tetragonal Cu2SSe (I-42d, no. 122) | r2SCAN meta-GGA | net magnetization 0.00 μ_B/atom
Mg4ZnO5 (I4/m) | r²SCAN+U, scaled to measurement | Mn²⁺ emission energy (r2SCAN+U) 1.68 eV